{"formula": "CH3C(a) → CH3(a) + C(a) on the molybdenum (110) surface", "xc": "harmonic transition-state theory on RPBE//rev-vdW-DF2", "log10 of the forward rate constant in s⁻¹ (200 °C)": -4.9, "log10 of the forward rate constant in s⁻¹ (300 °C)": -1.9, "log10 of the forward rate constant in s⁻¹ (400 °C)": 0.3, "log10 of the backward rate constant in s⁻¹ (300 °C, per site at unit coverages)": 0.4}